Calculations on the uncharged aqueous species [Ru(C<sub>2</sub>H<sub>4</sub>NO<sub>2</sub>)(OH)(H<sub>2</sub>O)<sub>3</sub>] (octahedral, singlet, ligand bound by 1 amine N and 1 carboxyl O; ligand, in any protonation state: glycinate) with ωB97M-V/SMD//B3LYP-D4 with no outer waters yield a highest occupied molecular orbital (HOMO) energy of -7.052 eV, a LUMO level (possibly a diffuse orbital) of 0.607 eV, a continuum solvation free energy ΔG<sub>solv</sub> of -227.2 kJ mol⁻¹ and a dipole moment μ of 16.16 D.
Calculations on [Ce(C<sub>3</sub>H<sub>2</sub>O<sub>4</sub>)<sub>2</sub>(OH)(H<sub>2</sub>O)<sub>2</sub>]2- in aqueous media (distorted pentagonal bipyramidal, doublet, ligand bound by 4 carboxyl O; ligand, in any protonation state: malonate) with ωB97M-V/SMD//B3LYP-D4 with no outer waters yield a highest occupied molecular orbital (HOMO) energy of -7.993 eV, a LUMO level (possibly a diffuse orbital) of 0.608 eV, a continuum solvation free energy ΔG<sub>solv</sub> of -814.1 kJ mol⁻¹ and a dipole moment (origin at the center of mass) of 16.94 D.
Calculations on aqueous-phase [VF<sub>2</sub>(OH)<sub>2</sub>(H<sub>2</sub>O)<sub>2</sub>]− (distorted octahedral, triplet) with ωB97M-V/SMD//B3LYP-D4 with no outer waters yield a highest occupied molecular orbital (HOMO) energy of -8.131 eV, a LUMO level (possibly a diffuse orbital) of 0.722 eV, a continuum solvation free energy ΔG<sub>solv</sub> of -383.3 kJ mol⁻¹ and a dipole moment (origin at the center of mass) of 11.32 D.
Calculations on the uncharged aqueous species [Mn(CH<sub>2</sub>N<sub>5</sub>)(OH)(H<sub>2</sub>O)<sub>4</sub>] (distorted octahedral, sextet, ligand bound by 1 ring N; ligand, in any protonation state: 5-aminotetrazolate) with ωB97M-V/SMD//B3LYP-D4 with no outer waters yield a highest occupied molecular orbital (HOMO) energy of -8.477 eV, a LUMO level (possibly a diffuse orbital) of 0.575 eV, a continuum solvation free energy ΔG<sub>solv</sub> of -169.9 kJ mol⁻¹ and a dipole moment μ of 11.19 D.
With ωB97M-V/SMD//B3LYP-D4 with no outer waters, we obtain for [Fe(C<sub>10</sub>H<sub>12</sub>N<sub>2</sub>O<sub>8</sub>)]2- in aqueous media (distorted octahedral, quintet, ligand bound by 2 amine N and 4 carboxyl O; ligand, in any protonation state: ethylenediaminetetraacetate) a highest occupied molecular orbital (HOMO) energy of -7.646 eV, a LUMO level (possibly a diffuse orbital) of 0.936 eV, a continuum solvation free energy ΔG<sub>solv</sub> of -759.3 kJ mol⁻¹ and a dipole moment (origin at the center of mass) of 17.73 D.
With ωB97M-V/SMD//B3LYP-D4 with no outer waters, we obtain for the [In(C<sub>3</sub>H<sub>7</sub>NO<sub>2</sub>)(OH)(H<sub>2</sub>O)<sub>4</sub>]²⁺ complex in water (octahedral, singlet, ligand bound by 1 carboxyl O, protonated at amine N; ligand, in any protonation state: L-alaninate) a highest occupied molecular orbital (HOMO) energy of -10.900 eV, a LUMO level (possibly a diffuse orbital) of 0.078 eV, a continuum solvation free energy ΔG<sub>solv</sub> of -882.9 kJ mol⁻¹ and a dipole moment (origin at the center of mass) of 18.28 D.
Calculations on [Zr(C<sub>2</sub>H<sub>4</sub>NO<sub>2</sub>)(OH)<sub>2</sub>(H<sub>2</sub>O)<sub>3</sub>]⁺ in aqueous solution (pentagonal bipyramidal, singlet, ligand bound by 1 amine N and 1 carboxyl O; ligand, in any protonation state: glycinate) with ωB97M-V/SMD//B3LYP-D4 with no outer waters yield a highest occupied molecular orbital (HOMO) energy of -10.438 eV, a LUMO level (possibly a diffuse orbital) of 0.457 eV, a continuum solvation free energy ΔG<sub>solv</sub> of -417.0 kJ mol⁻¹ and a dipole moment (origin at the center of mass) of 20.24 D.
Calculations on the [Ir(C<sub>2</sub>H<sub>4</sub>NO<sub>2</sub>)(H<sub>2</sub>O)<sub>4</sub>]²⁺ complex in water (octahedral, singlet, ligand bound by 1 amine N and 1 carboxyl O; ligand, in any protonation state: glycinate) with ωB97M-V/SMD//B3LYP-D4 with no outer waters yield a highest occupied molecular orbital (HOMO) energy of -9.904 eV, a LUMO level (possibly a diffuse orbital) of 0.329 eV, a continuum solvation free energy ΔG<sub>solv</sub> of -1042.2 kJ mol⁻¹ and a dipole moment (origin at the center of mass) of 18.18 D.
Calculations on [Sn(C<sub>2</sub>H<sub>7</sub>O<sub>7</sub>P<sub>2</sub>)(H<sub>2</sub>O)<sub>4</sub>]⁺ in aqueous solution (roughly square pyramidal, singlet, ligand bound by 1 phosphoryl O, protonated at alcohol O and phosphoryl O ×3; ligand, in any protonation state: 1-hydroxyethane-1,1-diphosphonate) with ωB97M-V/SMD//B3LYP-D4 with no outer waters yield a highest occupied molecular orbital (HOMO) energy of -9.902 eV, a LUMO level (possibly a diffuse orbital) of 0.530 eV, a continuum solvation free energy ΔG<sub>solv</sub> of -403.1 kJ mol⁻¹ and a dipole moment (origin at the center of mass) of 23.96 D.
With ωB97M-V/SMD//B3LYP-D4 with no outer waters, we obtain for aqueous [Ru(C5H7O2)(OH)3(H2O)] (octahedral, triplet, ligand bound by 2 carbonyl O; ligand, in any protonation state: acetylacetonate) a highest occupied molecular orbital (HOMO) energy of -9.095 eV, a LUMO level (possibly a diffuse orbital) of -1.139 eV, a continuum solvation free energy ΔG<sub>solv</sub> of -109.1 kJ mol⁻¹ and a dipole moment μ of 2.61 D.
With ωB97M-V/SMD//B3LYP-D4 with no outer waters, we obtain for aqueous-phase [WF<sub>4</sub>(OH)(H<sub>2</sub>O)]− (octahedral, triplet) a highest occupied molecular orbital (HOMO) energy of -7.167 eV, a LUMO level (possibly a diffuse orbital) of 0.800 eV, a continuum solvation free energy ΔG<sub>solv</sub> of -348.4 kJ mol⁻¹ and a dipole moment (origin at the center of mass) of 12.76 D.
With ωB97M-V/SMD//B3LYP-D4 with no outer waters, we obtain for the uncharged aqueous species [La(SO<sub>4</sub>)(OH)(H<sub>2</sub>O)<sub>6</sub>] (distorted dodecahedral, singlet, ligand bound by 1 sulfuryl O; ligand, in any protonation state: sulfate) a highest occupied molecular orbital (HOMO) energy of -9.886 eV, a LUMO level (possibly a diffuse orbital) of 0.395 eV, a continuum solvation free energy ΔG<sub>solv</sub> of -411.6 kJ mol⁻¹ and a dipole moment μ of 26.92 D.